DFT results

Q: What does N12 give for VCu5 [Cmmm] (in the unit cell of VNi5)?
A: The net magnetic moment μ is 0.31 μ_B/atom.

Task: estimate the vdW-DF2 result for Hf2TaVS8 [P3m1] (in the unit cell of Hf2TaZrS8) (remark: doubtful).
Answer: net magnetic moment μ 0.09 μ_B/atom

Task: estimate the HSE06 result for CuMnZrS4 [Imma].
Answer: net magnetic moment μ 0.57 μ_B/atom

Task: estimate the LDA result for Ca2MnO4 [I4/mmm] (remark: not the ground state).
Answer: net magnetic moment μ 0.42 μ_B/atom

Q: What does PBEsol give for KMn2S2 [I4/mmm] (remark: doubtful)?
A: The net magnetic moment μ is 0.33 μ_B/atom.

Task: estimate the HSE06 result for iron triiodide [R-3] (in the unit cell of RuI3).
Answer: net magnetic moment μ 1.25 μ_B/atom

Q: What does PBEsol give for chromium selenide bromide [C2/m] (↑↑↓ spin order)?
A: The net magnetic moment μ is 0.33 μ_B/atom.

Q: What does PBEsol give for MnIr3 [I4/mmm] (120° spiral magnetic order)?
A: The net magnetic moment μ is 0.00 μ_B/atom.

Q: What does PBEsol give for Mn3Pt7 [C2/m] ([010] axis strained uniaxially by -1%)?
A: The net magnetic moment μ is 1.21 μ_B/atom.

Q: What does TM give for Ti3Ru4Ni2Al3 [P-3m1]?
A: The net magnetic moment μ is 0.08 μ_B/atom.

Q: What does r2SCAN give for Mn4FePtNi4 [P4mm] (-0.8% (001) biaxial strain)?
A: The net magnetic moment μ is 2.17 μ_B/atom.

Task: estimate the PBEsol result for Eu2BiSb2 [Immm] (-1% uniaxial strain along [010]).
Answer: net magnetic moment μ 2.72 μ_B/atom

Q: What does LDA give for Fe5BSi2 [I4/mcm]?
A: The net magnetic moment μ is 0.93 μ_B/atom.

Task: estimate the r2SCAN result for WCo [Pm-3m] (remark: not the ground state).
Answer: net magnetic moment μ 1.18 μ_B/atom

Task: estimate the r2SCAN result for YLuCr2O8 [I-4m2] (spins antiparallel between neighbouring (001) planes).
Answer: net magnetic moment μ 0.00 μ_B/atom

Task: estimate the r2SCAN result for MnFeCo2Ni4 [Pmm2].
Answer: net magnetic moment μ 1.60 μ_B/atom

Q: What does r2SCAN give for NpPd2Si2 [I4/mmm] (+3.6% biaxial strain in the (110) plane) (remark: not the ground state)?
A: The net magnetic moment μ is 0.81 μ_B/atom.

Q: What does BEEF-vdW give for CoTi2O4 [Fd-3m] (remark: doubtful)?
A: The net magnetic moment μ is 0.15 μ_B/atom.

Q: What does MS0 give for CoZr4N5 [I4/m] (remark: not the ground state)?
A: The net magnetic moment μ is 0.23 μ_B/atom.

Task: estimate the TASK result for Gd2CN2O2 [P-3m1].
Answer: net magnetic moment μ 2.00 μ_B/atom

Q: What does PBEsol give for CoB2O4 [C2/c] (spins parallel)?
A: The net magnetic moment μ is 0.43 μ_B/atom.

Task: estimate the rMS-RPBEl result for InCoF6 [R-3].
Answer: net magnetic moment μ 0.50 μ_B/atom

Task: estimate the HSE06 result for UCo2Ge2 [I4/mmm] (+0.8% biaxial strain in the (001) plane).
Answer: net magnetic moment μ 1.12 μ_B/atom

Q: What does SCAN give for BaCrF6 [Fm-3m]?
A: The net magnetic moment μ is 0.25 μ_B/atom.

Task: estimate the HSE06 result for ErSH [P-6m2].
Answer: net magnetic moment μ 1.00 μ_B/atom

Q: What does PBEsol give for Fe3CoPtNi [P4mm]?
A: The net magnetic moment μ is 1.80 μ_B/atom.

Task: estimate the HISS result for Fe3Pd4Si [I4/mmm] (remark: not the ground state).
Answer: net magnetic moment μ 0.00 μ_B/atom

Q: What does PBEsol give for Fe2Co2Pd3 [R3m]?
A: The net magnetic moment μ is 1.41 μ_B/atom.

Q: What does TM give for Eu2SiN2O2 [P-3m1] (pressurized to 2 GPa)?
A: The net magnetic moment μ is 1.71 μ_B/atom.

Q: What does TM give for MnAg5Al [P4/mmm]?
A: The net magnetic moment μ is 0.00 μ_B/atom.

Q: What does PBEsol give for Cr5Al2CN2 [R-3m] (remark: not the ground state)?
A: The net magnetic moment μ is 0.53 μ_B/atom.

Q: What does r2SCAN give for SrAg2IrF8 [P2/m] (in the unit cell of BaAg2IrF8)?
A: The net magnetic moment μ is 0.08 μ_B/atom.